Computed values

According to optB88-vdW//rev-vdW-DF2, the loss of one H atom from adsorbed CHC(O)CHCO to the Ru(101̄1) surface, leaving CC(O)CHCO* and H* (remark: not checked against measurements) has a ΔEr (each adsorbed species calculated separately) of -0.28 eV.
At the r²SCAN+rVV10//rev-vdW-DF2 level, the reaction Rh(MeCp)(chd)* → Rh(MeCp)* + chd* on Rh(111) (chd: 1,3-cyclohexadiene) (remark: this method puts whole depositions too far uphill; the slab's lower magnetic state isn't used) shows a ΔEr (each adsorbed species calculated separately) of -2.34 eV.
According to rev-vdW-DF2, the reaction CH2* + O* → CH* + OH* on Ir(111) (remark: not checked against measurements) has a ΔEr (each adsorbed species calculated separately) of -0.49 eV.
According to RPBE//rev-vdW-DF2, MoBr₂(ads) → MoBr(ads) + Br(ads) on MoSi₂(112) (tetragonal, Si termination, O precoverage 12.1 nm⁻²) (slab cell with a surface area of 1.24 nm²) (remark: this method puts whole depositions too far uphill; the surface itself rearranges; a bond is so stretched that an adsorbate may be little more than its pieces; the layer rearranges into a higher form than its reference, and a lower one may exist; the layer has a lower arrangement that the search missed; may include a further rebuilding of the surface; the products may have a lower form, or attract) has a ΔEr (each adsorbed species calculated separately) of -0.33 eV.
According to rev-vdW-DF2//r²SCAN+rVV10, the reaction MoOF4 → MoOF3* + F* at a full inhibitor layer of butanethiol (bound by BuSH → C4H9S* + ½ H2; 5.9 per nm²), less one molecule per cell, on bare Mo(110) surface (in-plane cell area 1.54 nm²) (remark: not checked against measurements; the inhibitors move aside, over an unknown barrier) has an energy of the adsorbed products relative to the separated reactants of -2.38 eV.
According to RPBE//rev-vdW-DF2, the reaction (EtCp)* → cyclo[C(CHCH3)CHCHCHCH]* + H* on Si-terminated IrSi(011) (axes b < a < c) (remark: not checked against measurements) has a ΔEr (each adsorbed species calculated separately) of 0.19 eV.
At the r²SCAN+rVV10 level, the reaction SiH3(nBu) → SiH2(nBu)* + H* (SiH3(nBu) = butylsilane) on bare W(110) surface (in-plane cell area 1.13 nm²) (remark: not checked against measurements) shows an E(adsorbed products) − E(separated reactants), with the surface annealed of -3.84 eV.
At the r²SCAN+rVV10 level, the reaction O-H* + Mo(cht)(CO)3 → O-Mo(CO)3(cht·H)* (Mo(cht)(CO)3 = tricarbonyl(cycloheptatriene)molybdenum) on amorphous TiO₂ with 4.1×10¹⁴ OH/cm² (in-plane cell area 1.46 nm²) (remark: not checked against measurements; one patch of a glass that a learned potential made) shows an energy of the adsorbed products relative to the separated reactants of -1.00 eV.